DFT results

LuCoIrGe2 (I-4m2, No. 119), biaxially strained by -0.75% in the (001) plane; PBEsol (remark: without LO-TO splitting); top zone-centre optical mode: 308 cm⁻¹
AuAgAl2 (P4/mmm, No. 123); r²SCAN (remark: doubtful); mean Fermi velocity ⟨vF⟩: 10.63 10⁵ m/s